Simulation summary

[DFT-HSE06] ZB gallium arsenide, O_As-Ga_As pair, global-minimum configuration found for each charge state (remark: the spin is unsure; it may have changed its form): (+1/0) transition level above the valence band maximum under +2% biaxial (001) in-plane strain, for the lowest-energy orientation = 0.267 eV, CTL (+1/0) from the valence band edge at -1% strain, [110] uniaxial loading, most favourable orientation = 0.310 eV